M'-type lutetium tantalate, (100) in-plane biaxial strain of +1.2%; r2SCAN meta-GGA (remark: without LO-TO splitting); highest zone-center phonon frequency: 820 cm-1
VGeP (P4/nmm), on the lattice of TaGeP; r2SCAN meta-GGA; density of states within about 0.2 eV of the Fermi level: 0.338 states/eV per atom